HfSSe (No. 156), (0001) biaxial strain, ε = -0.8%; PET-OMat-S+D3(BJ) (machine-learned potential); lowest optical phonon at the zone centre (negative if imaginary) 23.07 cm⁻¹
Zn$_2$VO$_4$ (No. 227); DFT (LDA) (remark: doubtful: it includes the strain energy of another functional's geometry); formation energy -1.98 eV per atom
Ti$_2$NbIn (No. 123); WC; formation energy -0.19 eV per atom
Hf$_2$V$_2$C$_3$N (No. 47); LDA (VWN); density of states within about 0.2 eV of the Fermi level 0.395 states/eV per atom
NbCo$_3$Al$_2$ (No. 123), pressure: 20 GPa; DFT-PBEsol (remark: without LO-TO splitting); highest zone-center phonon frequency 441 cm⁻¹
PdIn (No. 62); hybrid DFT (HSE06); volume 18.1 Å³ per atom
Sc$_4$IrAu (No. 123), cell parameters taken from Ti$_4$IrAu; DFT (r2SCAN) (remark: doubtful: the run may have ended in a false, metastable or unconverged electronic or spin state; without LO-TO splitting); highest zone-center phonon frequency 303 cm⁻¹
HfNbC (Fmmm); optB88-vdW; density of states within about 0.2 eV of the Fermi level 0.488 states/eV per atom
Cu$_2$ZnSnO$_4$ (No. 12); DFT-PBEsol; shear modulus (Hill average) 40.20 GPa; Young's modulus (Hill average) 109.5 GPa; Poisson's ratio (Hill average) 0.362; longitudinal speed of sound in a polycrystal 5.447 km/s; transverse speed of sound in a polycrystal 2.530 km/s
Sr$_6$AsN (No. 12), [100] axis strained by -3%, remaining dimensions unchanged; CHGNet 0.3.0 (machine-learned potential); lowest optical phonon at the zone centre (negative if imaginary) 35.27 cm⁻¹
NiW$_3$B$_4$ (No. 8); MGGAC; calculated band gap 0.00 eV
MgH$_4$O$_2$Br$_2$ (No. 12); OFR2; formation energy -1.27 eV per atom
ScHfCu4 (P4/mmm); r2SCAN+SOC; volume 14.8 Å³ per atom
Bi$_2$O$_2$Te (No. 139); DFT (r2SCAN); lowest optical phonon at the zone centre (negative if imaginary) 20.51 cm⁻¹
MgNiO$_2$ (No. 47); optB88-vdW; largest spin moment on one atom 1.261 μB
Mg$_4$Cd$_2$TeSe$_5$ (No. 1), ε_[001] = -1%, uniaxial; DFT (r2SCAN) (remark: without LO-TO splitting); highest zone-center phonon frequency 297 cm⁻¹
BaGaGe (No. 187), cell parameters taken from BaAuGe; DFT (r2SCAN); calculated band gap 0.00 eV
ordered Hg$_{0.25}$Mg$_{0.75}$Se$_{0.75}$Te$_{0.25}$ (No. 156), (11$\bar{2}$0) biaxial strain, ε = +2.4%; PET-OMat-S+D3(BJ) (machine-learned potential); volume 28.8 Å³ per atom
Nb4W (R-3m); DFT-PBEsol (remark: without LO-TO splitting); highest zone-center phonon frequency 223 cm⁻¹
ZrCuSiP (No. 129); DFT (LDA); formation energy -0.83 eV per atom
LaLu$_3$O$_6$ (No. 31); MACE-MPA-0+D3(BJ) (machine-learned potential); volume 12.8 Å³ per atom
Zr$_6$MnIn$_2$ (No. 189); DFT (r2SCAN); lowest optical phonon at the zone centre (negative if imaginary) 49.62 cm⁻¹
HfPdAgAl (No. 216); DFT (r2SCAN); formation energy -0.48 eV per atom
Zn2ScGa3O8 (R-3m), on the lattice of Zn2AlGa3O8; G0W0+BSE; refractive index at 589 nm with excitons 1.945
LiRhSe$_2$ (No. 164); PET-OMat-S (machine-learned potential); bulk modulus 55 GPa
TiPt$_2$SSe$_5$ (No. 156); HSE06+D3(BJ) (remark: doubtful); calculated smallest direct gap 0.581 eV
Cd$_2$Mg$_3$ZnTe$_6$ (No. 1); TASK; mean electron effective mass 0.22 electron masses
BeO (No. 223); G0W0+BSE; binding energy of the lowest direct exciton 0.763 eV; energy of the lowest bright exciton 7.573 eV; refractive index at 589 nm with excitons 1.628 [experiment: BeO (bromellite (wurtzite type), P63mc): refractive index = 1.719 (at 589 nm); BeO (wurtzite, P63mc): exciton binding energy = 175 meV]
ZrRuS (No. 216); DFT (r2SCAN); volume 17.5 Å³ per atom
YAlF6 (Fm-3m), -1.5% biaxial strain in the (001) plane; hybrid DFT (HSE06); calculated band gap 9.63 eV
HfTi$_2$SiC$_4$ (No. 156), (0001) biaxial strain, ε = +0.8%; DFT-PBEsol; lowest optical phonon at the zone centre (negative if imaginary) 78.85 cm⁻¹
SnHf$_3$O$_8$ (No. 71); revTPSS; calculated smallest direct gap 2.866 eV